Computed values

crystal & method & remark & theoretical bandgap without tail states [eV] \\
\hline
amorphous Ge19Se69.7Te11.3 & HSE & a learned potential made the glass & 2.182 \\